First-principles data

| Formula | Case | Theory | Remark | Reaction energy for chemisorption from the gas, with reaction at the surface (negative = exothermic) [eV] |
|---|---|---|---|---|
| trisilylamine adsorbed on bare monoclinic HfO2(-111) | coverage 0.76 per nm², reacted: split into SiH3 (on O) and Si2NH6 (on Hf), 1 Si-N bond opened | r²SCAN+rVV10 | not checked against measurements; other products may be lower | -2.66 |
| NH₂ adsorbed on F-terminated Si(100)-(2×1) with one F per dimer atom | coverage 0.85 per nm², reacted: its N on 2 Si, inserted into a surface bond, and in the surface 1 Si-Si bond opened | RPBE-D3//r²SCAN+rVV10 | not checked against measurements; electrons probably enter the slab's conduction band, so it's sensitive to the cell and method; other products may be lower | -2.70 |
| ZnMe2 adsorbed on Si0.5Ge0.5(100)-(2×1), with one H on each dimer atom | coverage 0.82 per nm², reacted: split into ZnCH3 (on Ge) and CH3 (on Si), 1 Zn-C bond opened | HSE06-D3//r²SCAN+rVV10 | not checked against measurements; one random arrangement of the alloy; other products may be lower | -0.88 |
| Sn(NMe2)4 adsorbed on bare InP(110) | coverage 0.68 per nm², reacted: split into SnC6H18N3 (on In) and C2H6N (on P), 1 Sn-N bond opened | r²SCAN+rVV10 | this method missed its lab check; other products may be lower | -2.45 |